Computed values

We ran DD-RSH-CAM on Ga_Zr in orthorhombic PbZrO₃ (remark: this charge state isn't settled) and found that its closest gallium–oxygen distance, charge state +3 is 1.84 Å, its displacement of Ga from the lattice site in charge state +3 is 0.41 Å, its closest gallium–oxygen distance, charge state -1 is 1.88 Å and its displacement of Ga from the lattice site in charge state -1 is 0.16 Å.